* t-ZrO2 (100) slab in vacuum (P42/nmc, 8 cation layers), indexed on a 3.6 × 3.6 × 5.2 Å cell, at +1.5% biaxial strain, bare: r2SCAN on r2SCAN+rVV10 geometries (remark: not checked against measurements) energy of the bulk counterpart under the same strain above the strain-free bulk P21/c phase 87.0 meV per cation
* freestanding (111)-oriented film of cubic HfO2 (P-43m, 5 cation layers thick), at -4.5% biaxial strain, bare, held to its symmetry: r2SCAN+rVV10 (remark: not checked against measurements) energy of the bulk counterpart under the same strain above the strain-free bulk P21/c phase 257.5 meV per cation
* polar o-phase (Pca21) Hf0.5Zr0.5O2 (001) film with 6 layers of metal ions and vacuum on both sides, polar axis c, Hf and Zr in alternate planes, at +1.5% biaxial strain, bare, faces named by its polarization as cut: r2SCAN+rVV10 (remark: not checked against measurements) energy of the bulk counterpart under the same strain above the strain-free bulk P21/c phase 61.0 meV per cation